First-principles data

The (0001) surface of Au2Cu3 (R-3m) (14.3 Å film) was studied in PET-MAD-S 1.6 (machine-learned potential), where its surface energy equals 1.26 J/m^2. Measurements on Cu0.6Au0.4 (alloy) find a mean surface energy of 0.93 J/m² (1123 K).
Within r2SCAN, a neutral Pt-on-Ga antisite (5-fold site) in La2Pt4ZnGa3 (P-4m2) (30-atom cell, from the pure elements) is found to have an energy of formation of 0.46 eV.
Zr2MnZn (P4/mmm, no. 123) was studied in HSE06, where its density of states N(E) averaged over approximately EF ± 0.4 eV equals 0.566 states/eV per atom.
RuIr (10-10) (P-3m1, no. 164) (4.7 Å film) was studied in r²SCAN+rVV10, where its work function Φ equals 5.28 eV.
Within r2SCAN, Cd2SnSeS3 (P1) is found to have a ΔEf of -0.63 eV per atom.
Within HSE06, scandium aluminate perovskite is found to have a theoretical largest gap near EF of 6.610 eV and a theoretical HOMO-LUMO energy gap ΔEHL of 6.610 eV.
Ge2SiC (Pm, no. 6) was studied in r2SCAN, where its lattice constant a equals 6.258 Å, its cell length b equals 3.535 Å and its c-axis lattice parameter equals 8.655 Å.
TiV2Ir (F-43m) was studied in r2SCAN, where its ΔEf equals -0.54 eV per atom.